Computed values

[rev-vdW-DF2//r2SCAN+rVV10] bare Ru(0001), reaction Hf(NEtMe)4 → Hf(NEtMe)3* + NEtMe* (Hf(NEtMe)4 = tetrakis(ethylmethylamido)hafnium) at a full inhibitor layer of pyridine (bound by pyridine → pyridine*; 2.5 per nm²), 1.57 nm² cell (remark: not checked against measurements; an unconfirmed saddle; the inhibitors move aside, over an unknown barrier): transition-state energy relative to the separated reactants = 0.58 eV, activation barrier relative to the adsorbed state = 0.75 eV, inhibitor-induced shift in transition-state energy (inhibited minus uninhibited surface, each at its best site) = 2.90 eV
[optB88-vdW//r2SCAN+rVV10] pristine Cu(111), reaction HfCp(NMe2)3 → C11H22HfN3* + H* (by C-H scission; HfCp(NMe2)3 = (cyclopentadienyl)tris(dimethylamido)hafnium) at a full inhibitor layer of 1,3-dimethylimidazol-2-ylidene (bound by IMe → C5H7N2* + ½ H2; 3.4 per nm²), less one molecule per cell,, 1.48 nm² surface unit cell (remark: not checked against measurements; a higher saddle may lie on the way; an unconfirmed saddle; the inhibitors move aside, over an unknown barrier): transition-state energy relative to the separated reactants = 0.74 eV, activation barrier relative to the adsorbed state = 1.86 eV, inhibitor-induced shift in transition-state energy (inhibited minus uninhibited surface, each at its best site) = 1.28 eV
[r2SCAN on r2SCAN+rVV10 geometries] low-density non-crystalline SiO2, reaction Si-O + HF → Si-F + H-O of one molecule with one Si-O bond, for one 1.63 Å Si–O bond selected for low product energy, attacked Si coordinated by 4 O, leaving O by 2 Si, Si–O–Si angle 160° (remark: barely checked against measurements; the glass is a bond-switching model; probably about 0.2 eV too low, to judge by coupled cluster on molecules): transition state energy ETS (referenced to the free gas and pristine glass) = 0.66 eV, activation energy Ea from the lowest-energy pre-reaction state at the bond = 1.00 eV
[rev-vdW-DF2//r2SCAN+rVV10] pristine W(110), reaction AlMe2(OiPr) → AlMe(OiPr)* + Me* (AlMe2(OiPr) = isopropoxodimethylaluminium) at a full inhibitor layer of acetylacetone (enol) (bound by Hacac → C5H7O2* + ½ H2; 2.7 per nm²), 1.48 nm² surface unit cell (remark: not checked against measurements; from a constrained structure, not a true saddle): transition-state energy relative to the separated reactants = 0.65 eV, activation barrier relative to the adsorbed state = 1.15 eV, inhibitor-induced shift in transition-state energy (inhibited minus uninhibited surface, each at its best site) = 3.20 eV
[rev-vdW-DF2//r2SCAN+rVV10] amorphous HfO2 surface bearing 6.7 OH groups per nm², reaction Hf(NEtMe)4 → HfC12H32N4(H)* (in which the surface's O-H bond parts, with what it took from the surface in brackets; Hf(NEtMe)4 = tetrakis(ethylmethylamido)hafnium) at a full inhibitor layer of butanethiol (bound by BuSH + OH* → C4H9S* + H2O; 3.3 per nm²), 1.19 nm² surface unit cell (remark: not checked against measurements; from a constrained structure, not a true saddle; one patch of a glass that a learned potential made; the top may be a constrained point on the way into the layer): transition-state energy relative to the separated reactants = -0.03 eV, inhibitor-induced shift in transition-state energy (inhibited minus uninhibited surface, each at its best site) = 1.20 eV
[ωB97M-V//r2SCAN+rVV10] amorphous Si3N4 film surface with NH2 and NH site densities of 4.3 and 4.3 nm⁻², respectively, reaction [C5H7O2]* + HfCp2Me2 → Me* + [C5H7O2]Hf(C5H5)2Me (HfCp2Me2 = bis(cyclopentadienyl)dimethylhafnium) at a full inhibitor layer of acetylacetone (enol) (bound by Hacac + NH2* → C5H7O2* + NH3; 3.4 per nm²), less one molecule per cell,, 1.16 nm² surface unit cell (remark: not checked against measurements; from a constrained structure, not a true saddle; its edge-sharing tetrahedra may be unusually reactive; one patch of a glass that a learned potential made; the slab has a lower form): transition-state energy relative to the separated reactants = 3.67 eV, activation barrier relative to the adsorbed state = 4.61 eV
[r2SCAN+rVV10] amorphous Al2O3 surface bearing 7.2 OH groups per nm², reaction O-H* + MoOCl4 → O-MoOCl3* + HCl at a full inhibitor layer of acetic acid (bound by AcOH + OH* → C2H3O2* + H2O; 5.4 per nm²), 1.11 nm² surface unit cell (remark: not checked against measurements; one patch of a glass that a learned potential made; the reference layer relaxed to a lower form; the slab has a lower form): transition-state energy relative to the separated reactants = 2.00 eV, activation barrier relative to the adsorbed state = 3.02 eV, inhibitor-induced shift in transition-state energy (inhibited minus uninhibited surface, each at its best site) = 3.27 eV, ΔE_rxn (separated reactants → adsorbed products) = 0.62 eV, overall reaction energy, separated reactants to separated products = 0.97 eV
[rev-vdW-DF2//r2SCAN+rVV10] pristine Mo(110), reaction MoO2Cl2 → MoOCl2* + O* at a full inhibitor layer of hexafluoroacetylacetone (enol) (bound by Hhfac → C5HO2F6* + ½ H2; 2.6 per nm²), 1.54 nm² surface unit cell (remark: not checked against measurements; other bonds change too; the inhibitors move aside, over an unknown barrier; the top may be a constrained point on the way into the layer): transition-state energy relative to the separated reactants = 0.92 eV, inhibitor-induced shift in transition-state energy (inhibited minus uninhibited surface, each at its best site) = 5.57 eV